{"compound": "NbMoCN", "space_group": "P3m1", "system": "W substitutional on Nb (WNb), on 1 of 9 sublattice sites", "method": "WC", "remark": "doubtful: it includes the strain energy of another functional's geometry", "energy of substitution [eV]": 0.75}
{"compound": "Pb2Sn2S3Se", "space_group": "R3m", "system": "As substituting for S (next to 6 Sn), 1 in 12", "method": "LDA", "remark": "doubtful: it includes the strain energy of another functional's geometry", "energy of substitution [eV]": 1.04}